Relaxed structures from a DFT study of an interstitial O2 molecule in amorphous Ga-Zn oxide (Ga:Zn = 2:1)

They can include metastable forms and reference structures, such as a clean host or a free molecule. Learned potentials proposed many of the starting structures, and made any amorphous part.

A periodic cell (Ga48O98Zn24, charge -2), relaxed in HSE06:
170
Lattice="12.7984 0 0 0 12.7984 0 0 0 12.7984" pbc="T T T"
Ga 6.645 0.521 0.031
O 7.661 9.257 0.035
O 0.485 0.302 0.114
Ga 8.299 3.331 0.084
Ga 12.667 4.607 0.204
O 10.443 1.428 0.473
O 6.626 4.226 0.473
Zn 12.586 7.896 0.796
Zn 9.39 8.615 0.784
O 5.346 11.056 0.78
Ga 9.728 12.549 0.844
O 9.03 6.613 0.884
Ga 3.494 1.423 0.986
Ga 4.62 7.492 1.002
O 5.368 1.468 1.09
O 9.75 4.021 1.088
Zn 3.067 4.593 1.149
O 12.436 3.035 1.241
Zn 7.237 5.972 1.236
O 7.865 12.611 1.232
Ga 6.585 9.863 1.424
O 12.106 5.925 1.528
O 2.515 2.804 1.705
Ga 10.72 2.667 1.822
Ga 6.041 3.049 1.829
O 2.841 12.765 1.847
O 10.956 8.908 1.864
O 3.911 6.143 2.005
Zn 0.952 12.5 1.974
O 7.764 2.546 2.091
Zn 10.251 5.621 2.147
O 5.653 8.462 2.221
O 1.048 7.81 2.322
Zn 4.094 11.46 2.256
O 10.699 12.066 2.291
O 0.522 10.682 2.558
Ga 1 2.749 2.726
Ga 11.484 10.502 2.661
O 7.595 10.47 2.841
Ga 7.183 12.261 2.94
O 4.808 3.749 2.97
O 6.707 5.811 3.049
O 3.433 9.779 2.991
O 0.291 1.126 3.062
Ga 1.648 9.328 3.125
Ga 0.379 6.258 3.151
O 0.464 4.354 3.448
O 10.314 2.227 3.519
O 5.415 12.312 3.453
Ga 4.927 5.697 3.554
Zn 10.433 8.177 3.703
Ga 8.478 2.277 3.755
Ga 4.788 8.929 3.91
O 9.598 5.341 3.966
O 8.574 7.979 3.957
O 8.116 0.473 4.091
Zn 11.582 0.909 4.197
O 11.777 6.922 4.225
Ga 7.984 6.239 4.293
O 11.012 9.909 4.35
Ga 4.03 3.211 4.606
O 4.569 7.279 4.624
Zn 7.697 9.514 4.631
O 2.217 2.926 4.669
O 1.515 6.204 4.718
Ga 4.567 0.001 4.995
O 7.715 3.311 4.99
O 1.708 9.194 4.967
O 2.765 12.452 5
O 5.809 9.868 5.086
O 5.06 1.819 5.196
O 4.398 4.898 5.226
Ga 1.073 4.438 5.292
Ga 10.886 5.702 5.267
Zn 1.817 1.205 5.702
O 10.592 12.341 5.729
O 12.715 1.376 5.771
Zn 8.597 12.487 5.755
O 12.027 4.462 5.932
O 7.259 6.231 5.901
Ga 1.433 7.645 5.852
Zn 1.995 10.911 5.851
Ga 11.2 10.579 5.994
Ga 6.716 2.436 6.166
Ga 4.284 6.436 6.298
O 7.977 10.7 6.316
O 0.103 10.82 6.564
O 10.132 6.693 6.691
O 5.113 12.332 6.677
Ga 6.035 10.741 6.822
Ga 11.608 0.56 6.924
O 7.701 1.01 6.864
O 2.773 7.173 7.044
O 1.755 4.53 7.057
O 0.14 7.483 7.17
Ga 8.334 6.589 7.286
O 10.392 9.61 7.348
O 2.768 1.69 7.398
O 10.45 1.873 7.42
O 5.728 3.03 7.549
Zn 11.48 3.485 7.454
Ga 11.226 7.93 7.599
Zn 4.657 1.334 7.678
O 4.96 9.391 7.693
O 5.312 6.412 7.822
O 2.388 10.887 7.816
O 7.798 8.214 8.021
Zn 1.425 6.175 8.128
Ga 8.928 1.213 8.199
Ga 2.013 3.134 8.183
Ga 8.636 10.546 8.167
Ga 0.62 11.071 8.331
Zn 6.105 4.716 8.441
O 8.07 5.186 8.432
Ga 6.023 8.023 8.407
O 12.496 12.695 8.352
O 6.826 11.186 8.546
O 9.47 12.278 8.646
O 0.211 2.824 8.741
Ga 3.625 10.031 8.816
O 10.79 4.317 9.099
O 8.383 2.431 9.399
O 11.167 7.648 9.399
O 5.244 1.026 9.597
Ga 0.137 1.174 9.598
Ga 9.012 4.16 9.6
O 2.822 3.392 9.817
Ga 5.83 12.058 9.819
O 0.871 5.503 9.881
O 2.751 8.767 9.885
O 8.919 9.98 9.92
O 0.176 10.319 9.879
O 1.737 0.536 10.132
Ga 12.284 4.187 10.149
O 5.674 8.157 10.208
O 4.38 11.013 10.188
Zn 6.626 2.348 10.262
O 6.122 4.205 10.321
Ga 9.795 8.454 10.266
Zn 3.472 1.663 10.393
Zn 10.362 12.243 10.374
O 11.524 0.921 10.713
Zn 12.54 7.002 10.746
Ga 3.969 7.756 10.841
O 3.848 5.973 10.857
O 8.719 7.103 10.888
Ga 1.362 9.549 11.008
Ga 2.531 4.687 11.137
O 8.905 4.426 11.437
O 6.732 12.114 11.416
O 0.051 3.096 11.526
Zn 7.037 7.769 11.508
O 11.547 5.316 11.634
Zn 8.121 10.767 11.559
Ga 5.353 4.909 11.789
Ga 1.856 12.595 11.814
O 0.792 8.112 11.912
O 10.536 8.923 11.944
O 7.504 1.918 12.017
Ga 9.775 5.994 12.001
O 2.198 10.828 12.044
O 3.422 0.767 12.086
Zn 4.155 10.547 12.124
O 9.751 11.644 12.078
O 11.052 7.588 12.205
O 3.942 3.873 12.347
Ga 12.109 1.6 12.369
O 3.949 8.562 12.506
O 1.594 5.125 12.694
O 5.912 6.608 12.681
